Simulation summary

With r²SCAN+D3(BJ), we obtain for monoclinic WMoS₂Te₂ in Cm ((100)-plane biaxial strain: +0.75%) an electron effective mass of 0.56 electron masses. With MS2, we obtain for K2As4S7 in C2/c an electron effective mass of 1.61 electron masses. Calculations on Ruddlesden-Popper Ba₃Zr₂S₇ in I4/mmm ((001)-plane biaxial strain: -0.8%) with r²SCAN+D3(BJ)-ATM yield an electron effective mass of 0.27 electron masses. With r²SCAN+rVV10, we obtain for hexagonal SiC in P-6m2 (+1% [1-100] uniaxial strain) an electron effective mass of 0.41 electron masses. Measurements on unstrained SiC (phase not stated) find an electron mass of 0.6 m_e (mean value). With DFT (PBEsol), we obtain for AlB2N2P in Cm (on the lattice of GaB2N2P) an electron effective mass of 0.66 electron masses. With revPBE, we obtain for wurtzite MgTe an electron effective mass of 0.18 electron masses. Calculations on trigonal In₅Ga₃S₈ in P3m1 with DFT-LDA yield an electron effective mass of 0.15 electron masses. Calculations on cubic Ca₃PF₃ in Pm-3m with DFT (PBE) yield an electron effective mass of 0.67 electron masses. With DFT (PBE), we obtain for tetragonal BaCaTi₂O₆ in P4/mmm (shear strain of +5.4% between the [110] and [001] directions) an electron effective mass of 0.61 electron masses. With r2SCAN meta-GGA, we obtain for monoclinic TiSiO₄ in P2₁ (remark: doubtful) an electron effective mass of 2.29 electron masses. With DFT (PBEsol), we obtain for monoclinic LuYTa₂O₈ in C2 (keeping the LaYTa₂O₈ lattice) an electron effective mass of 1.23 electron masses. With mBJ, we obtain for cubic ScGe₂TaO₆ in Fm-3m an electron effective mass of 0.35 electron masses. With DFT (PBEsol), we obtain for cubic CuCo₄AlSe₈ in F-43m (-0.5% [111] uniaxial strain) (remark: doubtful: the gap is so narrow that the bands may be inverted) an electron effective mass of 0.39 electron masses. Calculations on monoclinic HfZrO₄ in P2₁/m with TPSS (remark: doubtful: the differences between the cells may be largely numerical noise or rounding) yield an electron effective mass of 0.88 electron masses. With PBE+D3(BJ), we obtain for Li6Se2ClI in P4/mmm (remark: doubtful) an electron effective mass of 0.37 electron masses. Calculations on MgZn3O4 in P3m1 (+1% uniaxial strain along [0001]) with DFT (PBEsol) yield an electron effective mass of 0.20 electron masses.